Computed values

FeGa2O4 [Imma] by PBE+U -> cell parameter a 5.878 angstrom, b 6.078 angstrom, unit-cell edge length c 8.521 angstrom
monoclinic ScInAlN3 [C2/m] by SevenNet-l3i5 (machine-learned potential) -> compression modulus 177 GPa
CdZnSeTe [R3m], -1.2% biaxial strain in the (10-10) plane by AM05+U -> calculated lowest direct band-gap energy E_dir 0.171 eV
W3MoGe3Si5 [Cm], +1.6% uniaxial strain along [001] by DFT-PBE -> DOS near E_F (about ±0.4 eV) 0.182 states/eV per atom, strain energy 4.308 meV atom⁻¹, uniaxial tensile stress (negative in compression) 6.024 GPa
trigonal zinc silicon nitride [P3m1] by vdW-DF-cx -> m_e* 0.23 m_0
h-boron nitride, ε_[11-20] = +0.8%, uniaxial by rev-vdW-DF2 -> strain energy 1.427 meV atom⁻¹, uniaxial tensile stress (negative in compression) 6.590 GPa
monoclinic Cd3HgZnS5 [Cm] by DFT-PBEsol -> calculated band gap E_g 0.7 eV
In2Al3As5 [R3m], -4.5% biaxial strain in the (0001) plane by DFT-PBEsol (remark: doubtful) -> m_e* 0.06 m_0